When Si: the Si(001) surface with 2 N and 2 H added, structure bec6ad is calculated with PBEsol, the energy from the start is -0.27 eV. We ran r²SCAN on HfO2: polar orthorhombic HfO2 with 2 Si and 2 H added, and 2 Hf removed, structure 39e713 and found that its energy from the start is -3.07 eV.